Computed values

| crystal | space group | system | method | remark | result |
|---|---|---|---|---|---|
| orthorhombic Hf0.5Zr0.5O2 between TiN(111) electrodes with 5.6 more O per nm² | - | O atom (bonded to 2 Hf at 2.10 to 2.29 Å and 3 Ti at 2.14 to 2.40 Å; 3.3 Å from the defect's centre; 1.5 Å outside the electrode's outer plane that the polarization points towards) at F on O's site (3.8 Å into the orthorhombic Hf0.5Zr0.5O2 from the electrode's outer plane that the polarization points towards) in a stack | LAK ΔSCF on r2SCAN geometries | atoms' shifts narrowly missed their lab check; one small model of the interface; the oxide has a head-to-head domain wall; the oxide's binding energies are probably too high | Fermi-level-referenced O 1s binding energy (calibrated with one measured line) 532.01 eV |
| CO adsorbed on Si-terminated PtSi(011) (axes b < a < c) with 15.8 Si per nm² adsorbed beforehand | - | A = 1.58 nm² | optB88-vdW//rev-vdW-DF2 | the same calculation in rev-vdW-DF2 missed its lab check on clean surfaces; the surface itself rearranges; the search may have missed a lower arrangement of the layer | adsorption energy ΔE_ads (exothermic negative) -1.01 eV; adsorption energy relative to that on the clean surface (positive = destabilized) -0.40 eV |
| wurtzite ZnO | P63mc | Mg on Zn's site next to Si on Zn's site, charge +2, Cs symmetry, local vibrational mode: the highest of 9 found about its light atoms | DFT (r2SCAN) | its lab check passed, but had no case like this; further local modes may be missing | change in harmonic wavenumber when the defect's silicon-28 atom is replaced by silicon-30 -12.7 cm-1 |
| NiCl2(10-14) | - | ligand transfer Cl* + BBr3 → Br* + BClBr2, which hands Br to a top Ni atom (originally bonded to 5 Cl), 1.44 nm² cell | r2SCAN+rVV10 | the saddle may be that of another motion | zero-point energy contribution to the activation energy from the adsorbed state -0.01 eV; difference in zero-point vibrational energy between the transition state and the separated reactants 0.01 eV |
| beta-Ga₂O₃ | C2/m | (Li_Ga–Fe_Ga) defect complex, charge +1, spin 3, on the Ga site with 4 O at a mean 1.84 Å and the Ga site with 6 O at a mean 2.00 Å, about C1 symmetry | r2SCAN on HSE06 geometries | - | N↑ − N↓ summed over all Fe atoms 3.37 electrons; N↑ − N↓ summed over all Ga atoms -0.01 electrons; N↑ − N↓ summed over all Li atoms 0.00 electrons; N↑ − N↓ summed over all O atoms 2.65 electrons |
| Pca2₁ Hf₀.₅Zr₀.₅O₂ with 6.25% Pr on cation sites, compensated by vacancies on 1.56% of O sites | - | fully relaxed at zero stress, one Hf₁₅Zr₁₅Pr₂O₆₃ special quasirandom structure, uniform switching path that exchanges the polar and spacer layers | DFT (PBEsol) | not checked against measurements | energy difference between the reversed and initial states at fixed dopant positions 23.6 meV per formula unit; spontaneous polarisation along c, taken as half the switched charge 47.6 μC cm⁻² |
| a-GaZnO (Ga:Zn = 5:1) | - | 12 non-hydroxyl O atoms (those within 4 Å of the defect) at interstitial H (charge +1; as a hydroxyl; nearest metals Ga at 2.3 Å, Ga at 2.4 Å, Ga at 2.5 Å, Ga at 2.6 Å and Ga at 3.4 Å) | DFT (r2SCAN) | not checked against measurements; a learned potential made the glass; includes a lasting rearrangement of the glass; without the cell's charged background, about 0.2 eV higher per unit of positive charge | average initial-state O 1s core-level binding energy shift relative to the same atoms in the defect-free structure 0.15 eV |
| H₂* + F* → HF* + H* at the (110) facet of RhAl terminated by both Al and Rh, with 9.9 F per nm² already preadsorbed | - | A = 1.01 nm² | r2SCAN+rVV10//rev-vdW-DF2 | the same calculation in rev-vdW-DF2 missed its lab check on clean surfaces' barriers; the surface itself rearranges; it may split as it lands; the layer rearranges into a lower form than its reference; the layer has a lower arrangement that the search missed; the barrier may be too high, as the path starts above the reactants' lowest state; the search may have missed a lower arrangement of the layer; may include a further rebuilding of the surface; only an estimate, as no saddle converged | ETS − EIS, with the reactants adsorbed separately as the initial state 1.54 eV |
| the aqueous cleavage of the Si-O bond of Si(CH3)2(OH)-OSi(OH)3 (a cluster model of a low-k organosilicate) by two HF | - | 3 further explicit waters, etchant at 1 mol/L, its parts already together, associative path | ωB97M-V/SMD//B3LYP-D4 | this method missed its lab check | Δ‡G at 25 °C (greatest increase from the reactants or any preceding local minimum) 66.6 kJ mol⁻¹; log10 of the Eyring rate constant per bond (s⁻¹) at 25 °C and 1 M preassociated etchant 1.1 |
| amorphous SiO2 with 4.1 OH per nm² | - | band of the O-H stretch of hydrogen-bonded OH bonded to Si (the higher in wavenumber of 2 such; one mode per cell) at the reacting site before the step O-H* + SiMe3(OMe) → O-SiMe2(OMe)* + CH4, 1.5 nm² cell | DFT (PBEsol) | such values missed their lab check in r2SCAN+rVV10; one small patch, and a learned potential made the glass | band position (harmonic approximation) 3335 cm-1 |
| the reaction CH3CH2I* → CH2CH2I* + H* on Mo(110) precovered with 1.8 CH2CHCHCH2 per nm² | - | 1.12 nm² cell | harmonic transition-state theory on rev-vdW-DF2 | this method missed its lab check on clean surfaces' barriers; an adsorbed state may be short-lived; the layer has a lower arrangement that the search missed; the saddle is mainly another motion than the bond's breaking; further bonds break past the saddle | log₁₀(k_−1/s⁻¹), reverse step, per site with θ = 1 for each reacting adsorbate, T = 300 °C 7.1 |
| RuSi | Pm3̄m | vacancy-assisted Ga migration, substituting for Si, as a complex with a vacant Si site | PBEsol on r2SCAN geometries | not checked against measurements; activation energies built on it missed their lab check | activation energy for migration in three dimensions 1.86 eV; highest saddle-point energy for solute jumps, relative to the most stable solute–vacancy pair 1.85 eV |
| AlP | F-43m | in tension along [100], other stresses relaxed | DFT (r2SCAN) | past the first instability in r2SCAN; on a coarse k-mesh that may miss the band edges | Eg at σ_max(r2SCAN) 0.00 eV |
| 4H-SiC | P6₃mc | (Oᵢ–B_Si) defect complex, 4H polytype, charge 0, C1 but nearly Cs symmetry, atom: the defect's O, with 1 B and 1 C as neighbours | DFT (r2SCAN) | - | B–O–C bond angle 123 ° |
| Al2SbAs | P-4m2 | interstitial O, an ordered alloy | G0W0 from r2SCAN + r2SCAN+rVV10 relaxation energies | not converged with the cell's size; a lower state may be missing; spin-orbit coupling matters here, and is left out; not checked against measurements | acceptor ionization energy (0/-1) 0.51 eV |
| gas-phase ion-pair formation e⁻ + CoCp(CO)(NMe3) → Co(CO)(NMe3)⁺ + Cp⁻ + e⁻ | - | - | PBE0-D3(BJ)//ωB97X-D3(BJ) | not checked against measurements; the double hybrid and the other functionals disagree; a ground state's spin is unsure | thermochemical onset at 0 K 6.71 eV |
| SiH₃CH₃* → CH₃* + SiH₃* step on Si-terminated tetragonal-phase WSi₂(112) at an F pre-coverage of 16.9 nm⁻² | - | A = 1.24 nm² | optB88-vdW//rev-vdW-DF2 | the same calculation in rev-vdW-DF2 missed its lab check on clean surfaces' barriers; the surface itself rearranges; the layer rearranges into a lower form than its reference; the layer has a lower arrangement that the search missed; the barrier may be too high, as the path starts above the reactants' lowest state; counts from the reactant's rearranged layer; the top may be too high, as its layer is in a higher form than the reactant's; may include a further rebuilding of the surface; only an estimate, as no saddle converged | Ea from the adsorbed reactant 5.73 eV |
| the gas-phase protolysis GeCl4 + PH3 → GeCl3PH2 + HCl | - | - | transition-state theory with Eckart tunneling on ωB97M-V//ωB97X-D3(BJ) | this method missed its lab check on rates | log10 of the high-pressure-limit rate constant (cm³ molecule⁻¹ s⁻¹) at 100 °C -34.4; log10 of the high-pressure-limit rate constant (cm³ molecule⁻¹ s⁻¹) at 200 °C -29.8; log10 of the high-pressure-limit rate constant (cm³ molecule⁻¹ s⁻¹) at 300 °C -26.8; log10 of the high-pressure-limit rate constant (cm³ molecule⁻¹ s⁻¹) at 400 °C -24.7 |
| theta-Al₂O₃ | - | (V_Al–Hf_Al) defect complex, charge 0, spin 1, on the Al site with 4 O at a mean 1.77 Å and the Al site with 4 O at a mean 1.77 Å, about Cs symmetry, nucleus: Al with 4 O at 1.75 to 1.79 Å, 3.19 Å from the atom with the most spin, mean of 2 alike | PBEsol on HSE06 geometries | the ground state is unsure | quadrupole coupling constant CQ(²⁷Al) 5.40 MHz; net unpaired spin inside the atomic Voronoi polyhedron 0.000 electrons |
| bare (110) face of GaAs with −3.0% strain parallel to the surface | - | reaction PH3(g) → PH2* + H* (dissociative adsorption; PH2 goes to the Ga atom and H to the As atom) at two bonded surface atoms (bare Ga and bare As), surface supercell of 1.27 nm² | transition-state theory on RPBE//r2SCAN+rVV10 | r2SCAN+rVV10 missed its lab check on barriers | log10 r (r in s⁻¹ per free site), from the gas phase at 1 Torr and 400 °C -7.2; log10 r (r in s⁻¹ per free site), from the gas phase at 1 Torr and 550 °C -5.4; log10 r (r in s⁻¹ per free site), from the gas phase at 1 Torr and 700 °C -4.1 |
| Ru | P6₃/mmc | Br randomly substituted for Ru, 3.1 for every 100 atomic sites of the perfect crystal | DFT (PBEsol) | - | closest Br···Br contact 2.98 Å; smallest separation between any bromine atom and its nearest ruthenium neighbour 2.44 Å; closest Ru···Ru contact 2.52 Å |
| amorphous In-Ga oxide (In:Ga = 1:1) | - | O atom (bonded to 2 In and 1 Ga; 2.78 Å from the defect) at an O vacancy holding two H (charge +2; as one H on metal and a hydroxyl; the missing O was bonded to 2 In and 1 Ga; nearest metals Ga at 1.8 Å, In at 2.3 Å, In at 2.9 Å, In at 3.7 Å and Ga at 3.7 Å) | DFT (r2SCAN) | such values missed their lab check; a learned potential made the glass | C_Q (e²qQ/h) of ¹⁷O 6.01 MHz; EFG tensor asymmetry 0.42 |
| bare Cu(110) | - | one impact of a neutral 25 eV Ar atom, incident along the normal, on a line that passes 1.25 Å from Cu at the top and 1.01 Å from Cu 1.1 Å below the top, slab at 0 K, at the moment of the greatest force on the projectile | RPBE on r2SCAN geometries | not checked against measurements; one trajectory, not a mean | E_pot − E_pot(slab at rest, projectile at ∞) 14.16 eV |
| CuAl₂ | I4/mcm | (110)-oriented surface, C16, 16.9 Å slab, 1×1 in-plane cell, relaxed, cut through the 1.35 Å interplanar gap (1 Al per cell exposed on one side, 2 Al per cell on the other), side exposing 1 Al per cell, Cu lying 0.48 Å under the outermost atom | DFT (r2SCAN) | - | z − z_bulk (z along the outward surface normal) -0.06 Å; in-plane displacement from the bulk position 0.00 Å; net Bader charge -1.55 e; nearest-neighbour Cu-Cu distance 2.403 Å |